| formula | system | theory | remark | shortest Cl-Mo bond length between adsorbate and surface [Å] | maximum adsorption-induced Si–Cl bond length change [Å] | maximum adsorption-induced Si–C bond length change [Å] | maximum adsorption-induced C–H bond length change [Å] |
|---|---|---|---|---|---|---|---|
| SiMeCl3 adsorbed on bare Mo(110) | coverage 0.89 per nm², intact | r2SCAN+rVV10 | at best metastable, as a reacted form is lower in r2SCAN+rVV10 | 2.72 | 0.037 | -0.009 | 0.006 |